Calculated properties

Compound, Symmetry, Case, Functional, Remark, Migration barrier for diffusion within the (001) plane (without zero-point energy) [eV], Migration barrier for diffusion within the (001) plane (with zero-point energy from r2SCAN) [eV]
Al3Ti, I4/mmm, He hopping between interstitial positions, PBEsol on rescaled r2SCAN geometries, not checked against measurements, 0.76, 0.72